1. amorphous InGaZnO₄, Zn atom (neighbours O at 1.87, 1.99 and 2.07 Å; H at 1.72 Å; nearest metal Ga at 2.95 Å; 1.72 Å from the defect) at an O vacancy holding one H (charge 0; as H on metal; the missing O was bonded to 1 Ga and 2 Zn; nearest metals Ga at 1.7 Å, Zn at 2.1 Å, In at 2.6 Å, Zn at 3.0 Å and Zn at 3.4 Å): r2SCAN (remark: not checked against measurements; a learned potential made the glass; the isotropic part lacks core polarization; this form is never the stable one in HSE06) A_iso(⁶⁷Zn) 17.3 MHz, smallest-magnitude principal value of the ⁶⁷Zn hyperfine tensor 16.1 MHz, intermediate-magnitude principal component of the zinc-67 hyperfine interaction 16.2 MHz, ⁶⁷Zn hyperfine tensor eigenvalue of greatest magnitude 19.5 MHz